DFT results

compound	system	functional	remark	result
Ru(0001), with a quarter layer of O in hcp hollows (2×2)	reaction Hf(NMe2)4 → C8H23HfN4* + H* (by C-H scission, on the surface's metal atoms; Hf(NMe2)4 = tetrakis(dimethylamido)hafnium) at a full inhibitor layer of (dimethylamino)trimethylsilane (bound by SiMe3(NMe2) → SiC3H9* + C2H6N*; 1.1 per nm²), 1.76 nm² cell	r2SCAN+rVV10	the inhibitors move aside, over an unknown barrier	reacting C–H bond distance at the saddle point 1.65 Å; reacting H–Ru bond distance at the saddle point 2.05 Å; reacting C–Ru bond distance at the saddle point 3.68 Å
bare W(110)	reaction HfCp(OMe)3 → C8H13HfO3* + H* (by C-H scission; HfCp(OMe)3 = (cyclopentadienyl)trimethoxohafnium) at a full inhibitor layer of aniline (bound by aniline → C6H6N* + ½ H2; 2.7 per nm²), 1.48 nm² cell	r2SCAN+rVV10	-	reacting C–H bond distance at the saddle point 1.39 Å; reacting H–W bond distance at the saddle point 2.06 Å; reacting C–W bond distance at the saddle point 2.61 Å
clean Cu(111) surface	reaction Ru(EtCp)(NC4H4) → C11H12NRu* + H* (by C-H scission; Ru(EtCp)(NC4H4) = (ethylcyclopentadienyl)(pyrrolyl)ruthenium) at a full inhibitor layer of aniline (bound by aniline → C6H6N* + ½ H2; 5.4 per nm²), less one molecule per cell,, 1.48 nm² cell	r2SCAN+rVV10	-	reacting C–H bond distance at the saddle point 1.66 Å; reacting H–Cu bond distance at the saddle point 2.24 Å; reacting C–Cu bond distance at the saddle point 2.88 Å